1. trigonal B2AlAsSb2 in #156, As-site Ge, substitution level 1/4: PBEsol unit cell dimension a 3.769 Å, lattice parameter c 9.513 Å, average distance from the dopant atom to the nearest neighboring atom 2.051 Å, atomic volume change ΔΩ/Ω_0 -0.170 %
2. GaSc2Al3N6 in Amm2, C substituting for N (site 4 of 6), 1 in 12: PBEsol unit cell dimension a 4.313 Å, b-axis lattice constant 4.310 Å, lattice parameter c 12.51 Å, mean distance between the dopant and its 6 nearest neighbours 2.131 Å, atomic volume change ΔΩ/Ω_0 1.119 %